Calculated properties

crystal  space group  system  method  remark  result
Sr3TeS6  C2/m  -  r²SCAN  doubtful: the gap is so narrow that the bands may be inverted  hole effective mass (harmonic mean over directions) 1.450 m_e
PtN2O2  R-3m  +2.4% axial strain in the [1-100] direction  rev-vdW-DF2  -  optical absorption threshold at 10 per micron 2.081 eV; reflectance R at λ = 589 nm 30.02 %; real part of the complex refractive index at 589 nm 3.329; optical extinction coefficient at a wavelength of 589 nm 0.536; real part of the complex refractive index at 193 nm 1.511; optical extinction coefficient at a wavelength of 193 nm 0.842
C13H6F4O4Te  P212121  -  rVV10  -  volume per atom 11.3 Å³/atom
Be4CsAs3  P4/mmm  -  r²SCAN  -  bulk modulus B_0 50 GPa
SnMnMg  P4/nmm  (001)-layered antiferromagnetic order  GGA-PBEsol  -  magnetic moment per atom 0.00 μB/atom
NiFeHfSi2  I-4m2  -  r²SCAN-L  -  density of states within about 0.2 eV of the Fermi energy 0.543 states/eV per atom
SnZrHf2O8  I-42m  -  GGA-PBEsol  -  lowest q = 0 optical phonon frequency ν_opt (minus sign if imaginary) 52.25 cm^-1; average ε_∞ 5.218; mean long-wavelength refractive index 2.284; n_e − n_o -0.095
MgHg2WN4  I-42m  -  WC  -  calculated electronic band gap 0.42 eV